Computed values

[PBEsol on r²SCAN+rVV10 geometries] isolated slab with 6 metal-atom layers built from bulk P21/c HfO2 in the (001) orientation, 2×1 cell, bare, doped with 1 Ca for Hf and 1 O vacancy per 53 Å² cell, dopants in the outermost cation layer (remark: the same calculation in r2SCAN+rVV10 missed its lab check): E_seg of Ca from mid-film, negative = favorable = -2.540 eV per Ca